Formula, Space group, Case, Theory, Remark, Result
MgO, Fm-3m, "N on O's site next to interstitial H, charge -1, spin 1/2, about Cs symmetry, nucleus: Mg with 1 H at 1.85 Å, 1 N at 2.03 Å and 5 O at 2.09 to 2.26 Å, 1.85 Å from the atom with the most spin", DD-PBE0 on HSE06 geometries, this charge is never the stable one, ²⁵Mg quadrupolar coupling constant CQ -10.1 MHz; ∫(ρ↑ − ρ↓) dV over the atom's Voronoi cell 0.000 electrons
gas-phase dissociation Sc(OH)(OiPr)2⁺ → Sc(OH)(OiPr) + OiPr⁺ (rearranged), -, -, ωB97M-V//ωB97X-D3(BJ), not checked against measurements, energy change on dissociation at 0 K 1.79 eV
A-type lanthanum(III) oxide, -, "La vacancy complexed with an Al-for-La substitution, charge -3, C1 but nearly Cs symmetry, local vibrational mode: the 4th highest of 4, mainly a stretch of O-Al", r²SCAN, -, mode kinetic energy fraction on O at 1.82 Å from the defect's Al 0.41; kinetic energy distribution (KED) fraction for the Al atom in the defect 0.26; mode kinetic energy fraction on O at 1.81 Å from the defect's Al 0.14; mode kinetic energy fraction on O at 1.79 Å from the defect's Al 0.03; polar angle θ of the displacement relative to c (defect Al) 43 degrees
ZrB2 (zirconium boride), No. 191, "Ti dissolved, chemical-potential range limited by precipitation of the pure elements or by vacancies forming spontaneously, without other compounds as competing phases", optB86b-vdW on r2SCAN geometries, the same calculation in r2SCAN missed its lab check; may not be converged with the cell's size; this route is in doubt, "equilibrium activation energy for diffusion by the Zr vacancy mechanism, relative to its most stable site (Zr-rich limit) 11.12 eV; equilibrium activation energy Q for diffusion via Zr vacancies in the B-rich limit, measured from its lowest-energy site 7.96 eV"
wurtzite AlN, P63mc, "Be on Al's site next to a vacancy of N, charge +1, spin 1/2, about Cs symmetry", DD-PBE0 on HSE06 geometries, -, N↑ − N↓ summed over all Al atoms 0.68 electrons; N↑ − N↓ summed over all Be atoms 0.05 electrons; N↑ − N↓ summed over all N atoms 0.27 electrons
the gas-phase ligand exchange SiF2(CH2CH3)2 + Zn(C2H5)2 → SiF(CH2CH3)3 + Zn(C2H5)F, -, -, transition-state theory with Eckart tunneling on r2SCAN-D4//ωB97X-D3(BJ), not checked against measurements, "log10 k at 100 °C (high-pressure limit, k in cm³ molecule⁻¹ s⁻¹) -31.2; log10 k at 200 °C (high-pressure limit, k in cm³ molecule⁻¹ s⁻¹) -28.1; log10 k at 300 °C (high-pressure limit, k in cm³ molecule⁻¹ s⁻¹) -26.1; log10 k at 400 °C (high-pressure limit, k in cm³ molecule⁻¹ s⁻¹) -24.6"
polar orthorhombic (Pca21) HfO2 with La on 12.5% of the cation sites and Mo on 6.25% of the cation sites, -, "stress-free, one quasi-random Hf26La4Mo2O64 cell", GGA-PBEsol, "not checked against measurements; uncertain, as one strain is very soft", B_VRH 175 GPa; shear modulus G (VRH) 82 GPa
a-Ga-Zn-O (cation ratio Ga:Zn = 1:1), -, "Zn atom (bonded to 4 O; 3.70 Å from the defect) at interstitial H (charge -1; as H on metal; nearest metals Zn at 1.6 Å, Zn at 2.0 Å, Zn at 3.2 Å, Ga at 3.2 Å and Zn at 3.5 Å)", HSE06 on r2SCAN geometries, such values missed their lab check; a learned potential made the glass; usually not the lowest form at this charge, ⁶⁷Zn C_Q 19.8 MHz
θ-aluminium oxide, No. 12, "Si-for-Al substitution complexed with a N-for-O substitution, charge 0, at a 4-fold site of O, Cs symmetry, atom: the defect's N, with 1 Si and 3 Al as neighbours", r²SCAN, -, on-site force constant along the stiffest axis (all other atoms fixed) 42.4 eV/Å²; on-site force constant along the intermediate principal axis (all other atoms fixed) 19.3 eV/Å²; minimum principal value of the onsite force-constant tensor Φii (all other atoms clamped) 16.4 eV/Å²
gas-phase oxidative addition TaHCp2 + HBr → TaH2Cp2Br, -, -, ωB97X-D3(BJ), -, Ta Hirshfeld charge (product) 0.33 e
"NH2/H-terminated Si(100)-(2×1) (one of each per dimer, all NH2 on the same side of the dimer row)", -, "C atom (bonded to 3 H and C; one of 2 alike) of intact adsorbed AlMe2(OiPr), areal coverage of 0.85 per square nanometer", r2SCAN ΔSCF on r2SCAN+rVV10 geometries, not checked against measurements, "shift in carbon 1s binding energy from that of carbon bonded to 3 H and one C in gaseous dimethylaluminium isopropoxide -1.51 eV; initial-state part of the C 1s shift (relative to C bonded to 3 H and C in gaseous AlMe2(OiPr)) -0.39 eV; C 1s CLS, final-state (screening) term, relative to C bonded to 3 H and C in gaseous AlMe2(OiPr) -1.12 eV"
a shorted capacitor of tetragonal (P4mm) KNbO3 (001) between VN(001) electrodes, -, "16 cation planes thick, ending in NbO2 below and KO above, rock-salt VN strained to fit the film, started as one domain, polarized toward the top interface, polarity named as it started", r2SCAN+rVV10, "the same calculation in HSE06 missed its lab check; the film split into two opposed domains, so its polarization and field are only means; carriers spilled into the film in r2SCAN+rVV10, so barriers and fields reflect a pinned band edge, not the interface; rough, as the potential in the film isn't linear", electron barrier height for polarization directed away from the interface -0.33 eV; electron SBH at the interface on the head side of the polarization vector -0.68 eV; φBp at the interface where P points from the electrode into the film 2.25 eV; depth of the valence-band maximum below the electrode Fermi level (P toward the interface) 2.60 eV
Zn-doped rock-salt CaO (4 Zn replacing Ca in 16 formula units), -, "quasi-random site occupation (one cell), zero-stress geometry", LDA, not checked against measurements, energy with respect to 0.75 rock-salt CaO + 0.25 wurtzite ZnO 139.0 meV per formula unit
ZrSiO4 (zirconium(IV) silicate), No. 141, "N-for-O substitution complexed with a La-for-Zr substitution, charge +1, spin 1/2, about C1 symmetry, nucleus: N with 1 O at 1.37 Å, 1 Si at 1.81 Å, 1 Zr at 2.26 Å and 1 La at 2.64 Å, part of the defect and with the most spin", HSE, "a lower, rearranged state exists", principal component of A(¹⁴N) with the smallest absolute value 0.69 MHz; intermediate-magnitude principal value of the ¹⁴N hyperfine tensor 2.76 MHz; principal ¹⁴N hyperfine coupling constant of largest magnitude 112 MHz; part of the ¹⁴N hyperfine constant a_iso due to core-electron spin polarization -36.3 MHz
bare β-Mo2N(001), -, "ordered monolayer of the thiol C12H26S (R-SH → RS* + ½ H2, R = dodecyl), 3.69 molecules per nm², 2 per cell", BEEF-vdW on rev-vdW-DF2 geometries, not checked against measurements; r2SCAN+rVV10's magnetism here may be an artefact, work function of the unfunctionalized surface 4.06 eV
a-In-Ga-O (cation ratio In:Ga = 3:1), -, "O atom (neighbours Ga at 1.85 Å (which has 5 O), In at 2.05 Å (5 O), In at 2.12 Å (5 O); 2.39 Å from the defect) at an O vacancy (charge +2; the missing O was bonded to 3 In and 1 Ga; nearest metals In at 2.2 Å, Ga at 2.2 Å, In at 2.3 Å, In at 2.5 Å and In at 3.3 Å)", r2SCAN with half a core hole, such values missed their lab check; a learned potential made the glass; the structure isn't a minimum in HSE06, O K-edge XAS onset shift vs. the same atom in the defect-free structure -0.22 eV; O K-edge XAS centroid shift vs. the same atom in the defect-free structure -0.06 eV
"SiO2(101) (α-cristobalite, 4.9 single silanols/nm²)", -, "band of the rock of CH2 bonded to C and N (mixed with the rock of CH3 bonded to C; one mode per cell) at the reacting site before the step O-Hf(NEtMe)(OH)2* + H2O → O-Hf(OH)3* + HNEtMe (earlier: Hf(NEtMe)4 binds at O-H and loses NEtMe as HNEtMe, then H2O replaces the grafted group's NEtMe with OH, releasing HNEtMe (twice)), 1.6 nm² supercell", rev-vdW-DF2, not checked against measurements, IR intensity per cell with the field normal to the surface 2.1 km/mol
adsorbed CHCC on Ir(100), -, -, optB88-vdW//rev-vdW-DF2, the same calculation in rev-vdW-DF2 missed its lab check, formation energy w.r.t. CH4(g) + H2(g) 3.83 eV
ZnF2(110) slab, -, "ligand transfer F* + Si(CH3)3(NMe2) → NMe2* + SiF(CH3)3, which hands NMe2 to a top Zn atom (originally bonded to 5 F), surface unit cell of 1.65 nm²", ωB97M-V//r2SCAN+rVV10, not checked against measurements, "E_rxn for the most stable form of the surface found, isolated reactants to isolated products -0.11 eV"
a-In-Zn-O (cation ratio In:Zn = 5:1), -, "O atom (neighbours In at 2.10 Å (which has 6 O), In at 2.15 Å (5 O), In at 2.15 Å (6 O), In at 2.34 Å (6 O)), non-defective cell, melt-quench realization 4, spectrum broadened by 1 eV, photon energies calibrated using the experimental ZnO peak", r2SCAN with half a core hole, such values missed their lab check; a learned potential made the glass, "O K-edge absorption threshold (taken at a cross-section of 0.25 Mb) 531.74 eV; center of gravity of the O K-edge absorption from 528 to 548 eV 538.34 eV; X-ray absorption peak energy Ep (O K edge, 1st of 2 peaks) 534.2 eV; energy of the 2nd of 2 maxima in the oxygen K-edge X-ray absorption spectrum 540.1 eV"
5-layer stack of H-MoTe2 in AbA CaC AbA CaC AbA stacking, -, "stacking sequence read from the bottom up, capital letters denote anions", rev-vdW-DF2, not checked against measurements; sensitive to the choice of valence shells, per-interface interlayer cohesive energy 22.81 meV Å⁻²
pristine Cu(100), -, "C atom (in C2H6Al; bonded to 3 H and Al, and to Cu of the surface) of the adsorbed product of the step AlMe3 → AlMe2* + Me*, areal coverage of 0.99 per square nanometer", PBEsol ΔSCF on r2SCAN+rVV10 geometries, not checked against measurements; the product may have lower forms, ΔBE(C 1s) vs. C bonded to 3 H and Al in AlMe3(g) (adsorbate-free surface work function added) -1.43 eV
bare Ru(0001) surface, -, "band of the symmetric Ru-O stretch of O bonded to three Ru (the higher in wavenumber of 2 such; one mode per cell) at the reacting site after the step RuO4 → RuO3* + O*, 1.0 nm² supercell", rev-vdW-DF2, such values missed their lab check in r2SCAN+rVV10; the product may have lower forms, harmonic normal-mode frequency 554 cm-1
interstitial H near the orthorhombic HfO2(100)/amorphous SiO2 interface, -, "3.5 Å from interface 1 on the orthorhombic HfO2 side, q = +1: bonded to 1 O, q = -1: bonded to 3 Hf", HSE, "one site in one model; a metastable level; the H stays a proton, with its electrons on the stack's own atoms; this method missed its lab check; includes rebonding", "vertical level for charge 0 → -1 above the VBM of orthorhombic HfO2 6.00 eV; relaxation energy after the vertical transition from charge 0 to -1 3.55 eV; vertical level for charge -1 → 0 above the VBM of orthorhombic HfO2 0.78 eV; relaxation energy after the vertical transition from charge -1 to 0 1.67 eV; total mass-weighted displacement, 0/-1 5.2 amu^½ Å"
a-Ga2O3, -, "one N2 molecule, site of lowest insertion energy in one supercell, nearest atom of the unperturbed glass 2.56 Å from its center, tightest contact N–O 2.57 Å", r2SCAN+rVV10, not checked against measurements; a learned potential made the glass, "solution energy E_sol (gas-phase reference, negative = bound) 0.17 eV; zero-point vibrational energy (ZPVE) correction to the solution energy 0.05 eV"
a-In–Ga–Zn–O with cation ratio In:Ga:Zn = 10:1:1, -, "O atom (bonded to 2 In and 1 Ga at 1.84 to 2.24 Å), undefected host, quenched structure no. 7", HSE06 on r2SCAN geometries, such values missed their lab check; a learned potential made the glass, nuclear quadrupole coupling constant C_Q of ¹⁷O 5.25 MHz
Al(hfac)(CH3)2 adsorbed on Rh(100), -, hfac: hexafluoroacetylacetonate, rev-vdW-DF2, this method missed its lab check on binding energies, free energy of adsorption with harmonic vibrational contributions at 200 °C and 10 Pa -1.12 eV; free energy of adsorption with harmonic vibrational contributions at 300 °C and 10 Pa -0.77 eV; free energy of adsorption with harmonic vibrational contributions at 400 °C and 10 Pa -0.43 eV
LiF(100), -, "reaction Li(NH2)* → Li vacancy + Li(NH2)(g) at a top Li atom (originally bonded to 5 F), 1.18 nm² cell", HSE06-D3(BJ)//r2SCAN+rVV10, not checked against measurements, E_des of the etch product 3.67 eV
SiH4* dissociation to SiH3* + H* on the (111) face of Si-terminated CoSi2 carrying 6.3 CH2CHCH2 per nm², -, 1.12 nm² surface supercell, rev-vdW-DF2, "this method missed its lab check on clean surfaces' barriers; the surface itself rearranges; the barrier may be too high, as the path starts above the reactants' lowest state; the layer rearranges into a higher form than its reference, and a lower one may exist; the search may have missed a lower arrangement of the layer; the barrier may be too low, as DFT didn't follow the whole path", reaction barrier measured from the adsorbed reactant 2.34 eV
a-In-Zn-O (cation ratio In:Zn = 1:2), -, "In atom (bonded to 4 O and 1 H; to 5 O without the defect; 1.89 Å from the defect) at an O vacancy holding one H (charge +1; as H on metal; the missing O was bonded to 2 In and 1 Zn; nearest metals Zn at 1.8 Å, In at 2.0 Å, In at 2.3 Å, In at 3.2 Å and Zn at 3.5 Å)", r²SCAN, "such values missed their lab check, which had only other elements; a learned potential made the glass", C_Q (e²qQ/h) of ¹¹⁵In -78 MHz; quadrupolar asymmetry parameter ηQ 0.23
monoclinic zirconium oxide, No. 14, "Ti-for-Zr substitution complexed with a F-for-O substitution, charge -1, spin 1, on the O site with 3 Zr at a mean 2.09 Å, about C1 symmetry, nucleus: Zr with 7 O at 2.09 to 2.27 Å, 3.28 Å from the atom with the most spin", PBEsol on HSE06 geometries, -, ∫(ρ↑ − ρ↓) dV over the atom's Voronoi cell 0.055 electrons
zinc-blende GaP, F-43m, "Cd on Ga's site next to Zn on Ga's site, in its lowest form at each charge", HSE, not checked against measurements, "ε(-/0) − Ev 0.06 eV; pressure dependence of the (0/-1) level above EV, d(ET − EV)/dP 2 meV/GPa; ∂(E_CBM − ε(0/-1))/∂P -22 meV/GPa"